Computed values

With r²SCAN, we obtain for Sn at the Σ5 (310)[001] symmetric tilt grain boundary in fcc Ir (substituting on the most open Ir site, one solute atom per 0.94 nm²) (remark: this method missed its lab check) an impurity segregation energy with respect to the substitutional position in bulk Ir (negative = attractive) of -1.11 eV.

Calculations on silver at the coincidence-lattice interface of iridium (111) with the oxygen-terminated (0001) face of α-quartz SiO₂ (one solute atom per 0.83 nm², with SiO₂ strained -0.4% and -0.4% to fit a 13:4 surface-cell match at 13.9° rotation) with PBEsol (remark: not checked against measurements; an idealized interface, with no sites tried inside the SiO2; the partner has distorted) yield an energy change on moving the solute from a substitutional site in bulk Ir to the most stable segregation site of -1.63 eV.